Task: estimate the DFT-r2SCAN result for cubic MnRuRhSb (F4̄3m).
Answer: wavelength (dip in reflectance) 410 nm and reflectance (dip in reflectance) 43 %

Q: What does DFT-r2SCAN give for CaCuGa6 (P4/mmm)?
A: The wavelength (dip in reflectance) is 720 nm and the reflectance (dip in reflectance) is 58 %.

Q: What does DFT-r2SCAN give for orthorhombic La₂NiB₁₀ (Pbam)?
A: The wavelength (dip in reflectance) is 450 nm and the reflectance (dip in reflectance) is 32 %.

Q: What does DFT-r2SCAN give for orthorhombic BaMgGe₂ (Pnma)?
A: The wavelength (dip in reflectance) is 670 nm and the reflectance (dip in reflectance) is 39 %.

Q: What does DFT-r2SCAN give for tetragonal Ti₃WCo₂ (P4/mmm)?
A: The wavelength (dip in reflectance) is 610 nm and the reflectance (dip in reflectance) is 52 %.

Q: What does DFT-r2SCAN give for tetragonal CaScAu₂ (P4/mmm)?
A: The wavelength (dip in reflectance) is 520 nm and the reflectance (dip in reflectance) is 31 %.

Q: What does r2SCAN+rVV10 give for tetragonal Au₄SnBi₂Sb (I4/mmm)?
A: The wavelength (dip in reflectance) is 580 nm and the reflectance (dip in reflectance) is 79 %.

Task: estimate the DFT-r2SCAN result for cubic ScRu₂Bi (Fm3̄m).
Answer: wavelength (dip in reflectance) 500 nm and reflectance (dip in reflectance) 46 %